Simulation summary

HSE06 predicts that a Be atom occupying a Si lattice site complexed with a vanadium atom occupying a Si lattice site in 4H-carborundum (4H polytype, charge -2, spin 1/2, on the hexagonal site of Si and the quasi-cubic site of Si, about Cs symmetry, nucleus: Si with 4 C at 1.85 to 1.89 Å, 3.15 Å from the atom with the most spin, mean of 2 alike) (remark: the isotropic part lacks core polarization) has a principal ²⁹Si hyperfine value (smallest in size) of -17.5 MHz, a principal ²⁹Si hyperfine value (middle in size) of -18.0 MHz and a principal ²⁹Si hyperfine value (largest in size) of -21.5 MHz.